Q: What does derived from DFT (r2SCAN) give for Lu2Cd(NO3)8 (space group I-4) (start: r²SCAN)?
A: The energy gap Eg of the r²SCAN calculation used as input to G₀W₀ is 4.01 eV.

Q: What does derived from DFT (r2SCAN) give for LiLu(NO3)4 (space group P1) (start: r²SCAN)?
A: The energy gap Eg of the r²SCAN calculation used as input to G₀W₀ is 3.83 eV.

Task: estimate the derived from DFT (r2SCAN) result for Cs5Li3Al6TiF30 (space group Cm).
Answer: energy gap Eg of the r²SCAN calculation used as input to G₀W₀ 1.57 eV

Q: What does DFT (r2SCAN) give for RbFeSiO4 (space group P31c) (start: r²SCAN)?
A: The energy gap Eg of the r²SCAN calculation used as input to G₀W₀ is 2.76 eV.